DFT results

second intermediate in the aqueous cleavage of the Si-N bond of SiH(OH)2-NHSiH3 (a cluster model of silicon nitride) by F⁻ with NH4⁺, 3 further explicit waters, etchant at 1 mol/L, its parts already together, associative path; at this point: adduct; ωB97M-V/SMD//B3LYP-D4; Si-N Wiberg bond order (bond to the leaving group): 0.38; IAO atomic charge at the Si centre: 1.65 e; charge of the departing N atom in the intrinsic atomic orbital basis: -0.94 e; Si–F Wiberg index for the newly created bond: 0.52
fourth transition state in the aqueous cleavage of the Si-N bond of SiF2-NH in the ring SiF2NH(SiH2NH)3 (a cluster model of silicon nitride) by HF, 3 further explicit waters, etchant at 1 mol/L, associative path; at this point: 3 H transfers; ωB97M-V/SMD//B3LYP-D4; Si-N Wiberg bond order (bond to the leaving group): 0.58; IAO atomic charge at the Si centre: 1.88 e; charge of the departing N atom in the intrinsic atomic orbital basis: -1.14 e
second reaction intermediate for cleavage of the Si–N bond in Si(NH2)3-NH2 (silicon nitride cluster model) by H2F3⁻ in aqueous solution, 3 further explicit waters, etchant at 1 mol/L, associative path; at this point: adduct; ωB97M-V/SMD//B3LYP-D4; Si-N Wiberg bond order (bond to the leaving group): 0.73; IAO atomic charge at the Si centre: 1.77 e; charge of the departing N atom in the intrinsic atomic orbital basis: -1.01 e; Si–F Wiberg index for the newly created bond: 0.48
TS2 for Si–N bond cleavage of Si(OH)3–NHSi(NH2)3 by HF/H3O⁺ in water, a cluster model of Si₃N₄, 3 further explicit waters, etchant at 1 mol/L, its parts already together, associative path; at this point: H transfer; ωB97M-V/SMD//B3LYP-D4; Si-N Wiberg bond order (bond to the leaving group): 0.58; IAO atomic charge at the Si centre: 1.88 e; charge of the departing N atom in the intrinsic atomic orbital basis: -1.09 e
second intermediate of Si–N bond scission in Si(NH2)3–NH2 (silicon nitride cluster model) by F⁻ in aqueous solution, 2 further explicit waters, etchant at 1 mol/L, associative path; at this point: adduct; ωB97M-V/SMD//B3LYP-D4; Si-N Wiberg bond order (bond to the leaving group): 0.42; IAO atomic charge at the Si centre: 1.76 e; charge of the departing N atom in the intrinsic atomic orbital basis: -0.79 e; Si–F Wiberg index for the newly created bond: 0.47